DFT results

Q: What does HSE06 on r2SCAN geometries give for an In atom (neighbours O at 2.05, 2.09 and 2.14 Å; nearest metal Zn at 3.14 Å; 1.86 Å from the defect) with the most spin in its sphere at an O vacancy with one H 4.2 Å away (charge 0; as H on metal; the missing O was bonded to 1 In and 2 Ga; the metals nearest to the vacant site are In at 1.9 Å, Zn at 2.0 Å, In at 2.4 Å, In at 2.5 Å and Ga at 3.4 Å) in In-Ga-Zn oxide (amorphous, 4:1:1 metal atomic ratio) (remark: a learned potential made the glass; the structure isn't a minimum in HSE06; this form is never the stable one in HSE06)?
A: The Ns↑ − Ns↓ in the atom's PAW sphere is 0.133 electrons, the p contribution to the atom's net spin in its projector augmented-wave (PAW) sphere is 0.094 electrons and the d-orbital spin population in the atom's PAW sphere is 0.001 electrons.

Q: What does HSE06 on r2SCAN+rVV10 geometries give for Pca2₁ HfO₂ with 6.25% K on cation sites, compensated by vacancies on 4.69% of O sites (0 GPa, Hf₃₀K₂O₆₁ quasirandom supercell, single configuration) (remark: not checked against measurements; the polar phase is strongly distorted)?
A: The theoretical VBM–CBM gap (counting any defect levels) is 5.5 eV.

Q: What does r2SCAN+rVV10 on rescaled rev-vdW-DF2 geometries give for subsurface F_i in Ir(100) (1.7 fluorine atoms per nm², in the most stable of the sites lying 2.15 to 4.3 Å under the surface) (remark: the same calculation in rev-vdW-DF2 missed its lab check on pure metals; the real surface reconstructs, unlike this one)?
A: The F absorption energy relative to gas-phase HF − ½ H₂ (negative = exothermic) is 6.45 eV and the E_rel with respect to F_ads is 6.64 eV.

Task: estimate the DFT-r2SCAN result for an In atom (bonded to 6 O; 3.49 Å from the defect) at an O vacancy (charge 0; the missing O was bonded to 1 In, 1 Ga and 2 Zn; nearest metals Ga at 1.7 Å, Zn at 2.0 Å, In at 2.4 Å, Zn at 2.5 Å and Ga at 3.2 Å) in In-Ga-Zn oxide (amorphous, 3:2:1 metal atomic ratio) (remark: such values missed their lab check, which had only other elements; a learned potential made the glass).
Answer: ¹¹⁵In NMR quadrupolar coupling parameter C_Q 100 MHz and electric-field-gradient (EFG) asymmetry η 0.47

Task: estimate the HISS result for a near-interface Si dangling bond (back bonds to two Si, one O) with F added, Hf₀.₅Zr₀.₅O₂/SiO₂ on Si(001) (interface 4 (lower Si(001) face in contact with SiO₂), 0.5 Å into the Si) (remark: one site in one model; the site was built around H, so may be tight; a lower structure may be missing; not checked against measurements).
Answer: F binding energy at fixed charge state q = 0 (free-atom reference, positive = bound) 6.35 eV, Eb vs. free F atom (EF = EV of Si, positive if bound) 5.99 eV, BE relative to gas-phase atomic F (EF = (EC + EV)/2 of Si, positive = favorable binding) 6.35 eV and binding energy relative to an isolated F atom with the Fermi level at the Si conduction band minimum (positive = bound) 6.35 eV

Task: estimate the rev-vdW-DF2 result for an ordered monolayer of the sulfonic acid C12H26O3S (R-SO3H → RSO3* + ½ H2, R = dodecyl) on bare Ni(111) (3.85 molecules per nm², 1 per cell) (remark: not checked against measurements; uncertain by about 0.2 μB).
Answer: adsorbate-induced shift in the spin moment of the FM slab 0.2 μB per molecule

Task: estimate the RPBE//r2SCAN+rVV10 result for the etch step *GaCl2 + *N + HF(g) + HF(g) → *GaCl2-F + *N-H + HF(g), where F is shared with Ga and Ga (HF splitting its H-F bond over GaCl2 and N, with a second HF as the proton's relay) on GaN (0001) slab carrying 0.75 Cl per top Ga (1.05 nm² supercell) (remark: not checked against measurements; other bonds change too; the polar slab has an unscreened field).
Answer: reaction energy from the separated reactants to the separated products, at the best site found 1.21 eV

Q: What does DFT-r2SCAN give for AlAs (F-43m) (in shear on (111) along [-1-12], other stresses relaxed) (remark: past the first instability in r2SCAN)?
A: The minimum Al–As distance at maximum stress among atoms that are neighbors in the unstrained crystal is 2.39 Å and the maximum Al–As bond length at peak stress (bonds as defined in the unstrained crystal) is 2.61 Å.

Task: estimate the r2SCAN with half a core hole result for an O atom (neighbours In at 2.10 Å (which has 5 O), In at 2.12 Å (4 O), Zn at 2.18 Å (4 O), In at 2.27 Å (5 O); 2.89 Å from the defect) at an O vacancy (charge 0; the missing O was bonded to 3 In and 1 Zn; nearest metals In at 1.2 Å, In at 2.2 Å, In at 2.4 Å, Zn at 2.6 Å and In at 3.6 Å) in amorphous In-Zn mixed oxide with a molar In-to-Zn ratio of 2:1 (remark: such values missed their lab check; a learned potential made the glass; it may ionize in a larger cell).
Answer: E_onset(with defect) − E_onset(without defect) for the same atom's O K-edge absorption -0.04 eV and E_centroid(with defect) − E_centroid(without defect) for the same atom's O K-edge absorption -0.11 eV

Q: What does DFT-r2SCAN give for Mg transport along the (101̄1)/[12̄10] symmetric tilt grain boundary in hexagonal close-packed Ru (remark: this method missed its lab check)?
A: The segregation energy from the Ru lattice interior, most stable bulk site as reference (negative = stable segregation) is -0.31 eV.

Q: What does r2SCAN+rVV10 give for the reaction O-H* + ZnEt2 → O-ZnEt* + C2H6 (first ligand exchange) on hydroxylated α-Al₂O₃(0001) with 5.1 terminal and 5.1 bridging OH per nm² (cell area 1.37 nm²)?
A: The ΔZPE (adsorbed reactants → transition state) is -0.10 eV, the zero-point energy correction to the transition-state energy relative to the separated reactants is -0.08 eV, the ZPE correction to E_ads (before reaction) is 0.03 eV and the zero-point energy correction to the reaction energy (separated reactants to separated products) is 0.02 eV.

Task: estimate the PW6B95-D3(BJ)//ωB97X-D3(BJ) result for CpMo(CO)2(allyl)(g) + SiCl₄(g) → CpMoCl(CO)2(g) + SiCl₃CH₂CHCH₂(g) (remark: not checked against measurements).
Answer: ΔHr(T = 298 K) 89.6 kJ mol⁻¹

Task: estimate the ωB97M-V/SMD//B3LYP-D4 result for the aqueous reaction NH2OH + SiH3(GeH3) → SiH2(GeH3)(ONH2) + H2 (undissociated molecules at 1 mol/L in pure water, no explicit solvent) (remark: checked against only a few measurements).
Answer: reaction Gibbs energy ΔrG at 25 °C -40.8 kJ mol⁻¹ and electronic energy difference ΔEel (products minus reactants) -40.5 kJ mol⁻¹

Task: estimate the r2SCAN+rVV10 result for Pca2₁ HfO₂ with 6.25% In on cation sites, compensated by vacancies on 1.56% of O sites ((111) film, +2% biaxial strain, Hf₃₀In₂O₆₃ SQS cell, homogeneous polarization switching via the tetragonal phase) (remark: not checked against measurements; the tetragonal structure is distorted).
Answer: polarisation switching barrier 50.9 meV per formula unit, energy of the polarization-reversed state with respect to the starting state, for a fixed dopant arrangement -6.8 meV per formula unit, switched charge density along c divided by two (Ps) 45.5 μC cm⁻² and spontaneous polarisation normal to the film surface, Ps,⊥ 25.9 μC cm⁻²

Q: What does r2SCAN+rVV10 give for the (100) surface of rock salt (Fm-3m) ZnO (chemical potential of water -1.0 eV, referenced to the energy of a free H2O molecule at 0 K, lowest-energy termination identified) (remark: not checked against measurements)?
A: The surface energy is 1.08 J/m2 and the Γ_H2O is 0 H2O per nm².

Task: estimate the r2SCAN on HSE06 geometries result for the (Al_Ge + Va_O) complex in alpha-quartz germanium dioxide (charge 0, spin 1/2, about C1 symmetry, nucleus: O with 2 Ge at 1.74 to 1.75 Å, 3.32 Å from the atom with the most spin) (remark: in a test radical the isotropic part was over 25% off the all-electron value).
Answer: isotropic ¹⁷O hyperfine constant A_iso -8.70 MHz and anisotropic part b of the ¹⁷O hyperfine interaction (A∥ = a_iso + 2b) -1.03 MHz

Task: estimate the rev-vdW-DF2 result for N penetration into γ-TiAl through its Al-terminated (110) surface (indices of the four-atom cell, 1.5 N atoms/nm², from its most stable site on the surface to that up to 2.15 Å deep) (remark: not checked against measurements).
Answer: ZPE-uncorrected overall barrier 1.58 eV and ΔE_ZPE (transition state minus initial state) -0.02 eV

Q: What does one-shot HSE06 on r2SCAN+rVV10 orbitals and geometries give for a Pca2_1 Hf₀.₅Zr₀.₅O₂ (011) slab in vacuum (8 cation layers) (polar axis along c, alternating Hf and Zr planes, 1 H₂O adsorbed on each surface and 1 H⁺ transferred from the positive to the negative surface per 37 Å² cell) (remark: not checked against measurements; the bare film is only metastable)?
A: The ΔE_ads per cell for H₂O on the clean film (negative for exothermic adsorption) is -4.053 eV.

Task: estimate the LAK ΔSCF on r2SCAN geometries result for a Hf atom (bonded to 4 O at 2.00 to 2.17 Å, 1 H at 2.24 Å and 1 Ti at 2.96 Å; bonded to the added H; 2.8 Å into the orthorhombic Hf0.5Zr0.5O2 from the electrode's outer plane that the polarization points away from) at interstitial H (1.8 Å into the orthorhombic Hf0.5Zr0.5O2 from the electrode's outer plane that the polarization points away from) in a stack of orthorhombic Hf0.5Zr0.5O2 between TiN(111) electrodes (remark: atoms' shifts narrowly missed their lab check; one small model of the interface; the stack's own moments are left out; without the defect, a final state screened by an electron from the metal, up to 1 eV under the poorly screened one; a final state screened by an electron from the metal, up to 1 eV under the poorly screened one; the frozen core made Hf's shifts 21% too large in test molecules).
Answer: ΔEB(Hf 4f) relative to the same atom in the defect-free system -0.03 eV

Task: estimate the ωB97M-V/C-PCM//B3LYP-D4 result for Si–Ge bond cleavage in SiH₂(GeH₃)-GeH₃ (a cluster model of SiGe) by aqueous F⁻ in the presence of NH₄⁺ (1 M pre-complexed etchant, +3 explicit H2O, associative route) (remark: this method missed its lab check; ωB97M-V's barriers for Ge and SiGe are far above those from measured etch rates).
Answer: maximum Gibbs energy rise from the reactants or any minimum to a later transition state at 25 °C 79.8 kJ mol⁻¹ and base-10 logarithm of the per-bond Eyring rate in s⁻¹ at 25 °C and a pre-associated etchant concentration of 1 mol L⁻¹ -1.2

Q: What does DFT-HSE06 give for Al on Y's site next to N on O's site in cubic Y2O3 (Ia-3) (charge 0, spin 1/2, on the Y site with 6 O at a mean 2.28 Å, about C1 symmetry, nucleus: Y with 5 O at 2.23 to 2.34 Å and 1 N at 2.46 Å, 2.46 Å from the atom with the most spin) (remark: the isotropic part lacks core polarization)?
A: The ⁸⁹Y isotropic hyperfine coupling constant is 6.09 MHz and the axial component b of the ⁸⁹Y hyperfine tensor (where A∥ = a + 2b) is -0.27 MHz.

Task: estimate the DD-r2SCAN + one-dimensional multiphonon theory with HSE06 coupling result for the N_B defect in cubic boron nitride (total spin moment of 1 μB in the -1 charge state and 0 μB in the -2 charge state, with a metastable structure in the -1 charge state) (remark: such values missed their lab check badly, and real capture can be far faster).
Answer: electron capture cross-section σn at room temperature via direct multiphonon emission, defect charge q = -1 before capture 2.3e-19 cm²

Q: What does RPBE-D3//r2SCAN+rVV10 give for MoCl₅ on fluorinated cubic bixbyite In₂O₃(111) with F_br at 3.4 nm⁻² (coverage 0.56 per nm², reacted: split into MoOCl4 (with O from the surface, on F and In) and Cl (on In), 1 Mo-Cl bond opened) (remark: not checked against measurements; other products may be lower)?
A: The energy of reactive adsorption from the gas phase, negative for exothermic adsorption is -2.85 eV.

Task: estimate the DFT-HSE06 result for the (Au_Si + Bi_Si) complex in silicon-I (charge +1, spin 3/2, about C3v symmetry, nucleus: Si with 3 Si at 2.34 Å and 1 Au at 2.41 Å, 2.41 Å from the atom with the most spin, mean of 3 alike) (remark: the ground state is unsure; the isotropic part lacks core polarization).
Answer: ²⁹Si principal hyperfine coupling constant (smallest in magnitude) -10.4 MHz, intermediate-magnitude principal value of the ²⁹Si hyperfine tensor -11.3 MHz and ²⁹Si A-tensor eigenvalue of greatest magnitude -44.9 MHz

Task: estimate the HSE06 ΔSCF on r2SCAN geometries result for an O atom (neighbours Ga at 1.89 Å (which has 4 O), In at 2.19 Å (5 O), In at 2.20 Å (5 O), In at 2.51 Å (6 O)) in In-Ga-Zn oxide (amorphous, 10:1:1 metal atomic ratio) (defect-free quenched configuration #5) (remark: not checked against measurements; a learned potential made the glass).
Answer: O 1s core-level binding energy shift relative to the O average in the defect-free film 0.29 eV

Q: What does LAK on r2SCAN geometries give for Zn₂SnO₄ (P₄₁₂₂) with 12.5% W substitution for Sn (1.5×10²¹ cm⁻³) (without spin-orbit coupling, periodic arrangement of neutral dopant atoms, undoped bulk r2SCAN cell dimensions) (remark: not checked against measurements; dopant states pin the Fermi level, so the carrier count is an estimate)?
A: The doping-induced shift of the lowest sublevel of the split conduction band edge (majority spin) is 0.073 eV, the majority-spin spectral weight of the lowest CBM sublevel is 74 %, the 2nd-lowest majority-spin CBM sublevel shift (doped minus undoped) is 0.216 eV and the percentage spectral weight of the second-lowest split CBM level, majority-spin channel is 22 %.

Task: estimate the LC-ωPBE-D3(BJ)/SMD//B3LYP-D4 result for Si(OH)₃-OH + H2O (HF-assisted) in water, Si-O bond cleavage (plus 3 explicit H2O, etchant conc. 1 M, proceeding associatively) (remark: this method missed its lab check).
Answer: maximum Gibbs energy rise from the reactants or any minimum to a later transition state at 25 °C 81.9 kJ mol⁻¹ and log10 k (Eyring, per bond, k in s⁻¹, 25 °C, 1 M etchant) -1.6

Task: estimate the PBEsol + harmonic transition-state theory on rescaled r2SCAN geometries and vibrations result for an excess chlorine atom in a-Ru₇₀Ta₃₀ (mean across supercells, quantum tunneling not included) (remark: not checked against measurements; a most stable site has a host atom moved to another place, and a lower one may have been missed; an unconverged hop may be higher; for H in metallic glasses such barriers are mostly above the measured ones; a learned potential made the glass; may be off by several orders of magnitude).
Answer: log10 of the diffusion coefficient in m²/s at 25 °C -38.7, log10 of the diffusion coefficient in m²/s at 100 °C -32.3 and log10 of the diffusion coefficient in m²/s at 400 °C -21.0

Task: estimate the DFT-HSE06 result for a Si dangling bond (backed by three C) with N in place of the Si near the interface of SiO2 on the polar faces of 4H-SiC (model 2) (0.8 Å into the 4H-SiC from interface 1, the Si face, (0001), of 4H-SiC against SiO2) (remark: one site in one model).
Answer: net spin moment, q = -1 1 μ_B, shortest bond distance from the N atom, to a neighbouring C, charge state -1 1.496 Å, Q(N) from IAO analysis, charge state -1 -0.32 e and Hirshfeld spin moment of the N atom carrying the most spin, charge state -1 0.55 μ_B

Task: estimate the rev-vdW-DF2 result for adsorbed Al(N(CH₃)₂)Cl₂ on the Al-terminated (101̄1) facet of Ni₂Al₃.
Answer: shortest bond between an Al atom of the adsorbate and an Al atom of the surface 2.52 Å, shortest interfacial N–Al bond, adsorbate N to surface Al 2.04 Å, shortest interfacial Cl–Al bond, adsorbate Cl to surface Al 2.39 Å, length of the Al–N bond in the adsorbed state 1.99 Å, length of the C–N bond in the adsorbed state 1.49 Å and longest Al–Cl bond in the adsorbed species 2.35 Å

Task: estimate the optB88-vdW//rev-vdW-DF2 result for the surface reaction SiHBr(a) → SiH(a) + Br(a) on the Si termination of HfSi(210) (unit cell axes b < c < a) (remark: not checked against measurements).
Answer: reaction energy for separately adsorbed reactants and products -0.19 eV

Q: What does DFT-HSE06 give for the Au_Si defect in alpha-quartz silica (most stable geometry for each charge state) (remark: not checked against measurements)?
A: The (+1/0) level relative to the valence band maximum is 0.75 eV.